Simulation summary

Q: What does DFT (PBEsol) give for YMnF6 in Fm-3m?
A: The net magnetization is 0.50 μB per atom.

Task: estimate the DFT (PBEsol) result for MgZn3Se2Te2 in Pm (keeping the CdZn3Se2Te2 lattice).
Answer: theoretical band gap 0.85 eV